DFT results

triclinic ordered Hf0.25Zr0.75O2 (space group P-1) was studied in GW (G₀W₀@r²SCAN), where its computed band gap equals 5.69 eV. Sr3Co2O6 (space group C2) was studied in HSE06, where its computed band gap equals 0.00 eV. Within GW (G₀W₀@r²SCAN), BaRuF6 (space group R-3m) is found to have a computed band gap of 3.51 eV. Within r²SCAN+rVV10, monoclinic CuHgInTe3 (space group Cm) is found to have a computed band gap of 0.00 eV.